Calculated properties

P_Ti substitutional defect in amorphous TiB2, mean over sites; r²SCAN (remark: not checked against measurements; a learned potential made the glass; some hops end in hardly any well; sites were chosen for an easy hop of the host's atom); E_m into a neighbouring V_Ti: 0.59 eV